First-principles data

1. amorphous SiO₂ with 4.1 OH/nm², butyltrihydroxysilane adsorbed, A = 1.45 nm² per cell: HSE06-D3(BJ)//r2SCAN+rVV10 (remark: not checked against measurements; one patch of a glass that a learned potential made; the slab has a lower form) energy of molecular adsorption, with negative values meaning bound -1.47 eV
2. bond scission of adsorbed CH₃CCH that gives CH₃CC* and H* on molybdenum (321): rev-vdW-DF2 (remark: this method missed its lab check) activation energy from the adsorbed reactant 0.65 eV, apparent activation barrier, referenced to the gas-phase reactant -3.08 eV
3. InGaZnO₄ in the amorphous phase, O atom (bonded to 1 In and 2 Ga at 1.84 to 2.16 Å), quenched, defect-free, sample ID 6: r2SCAN (remark: such values missed their lab check; a learned potential made the glass) ¹⁷O quadrupole coupling C_Q (eQV_zz/h) 3.89 MHz, EFG asymmetry parameter η 0.70
4. Gd,Ti-codoped polar orthorhombic (Pca2_1) ZrO₂ with Gd on 12.5% and Ti on 6.25% of the cation sites and compensating vacancies on 3.12% of the O sites, fully relaxed, single Zr₂₆Gd₄Ti₂O₆₂ SQS: LDA (remark: not checked against measurements; the polar phase is strongly distorted) B_VRH 212 GPa, shear modulus G (VRH) 87 GPa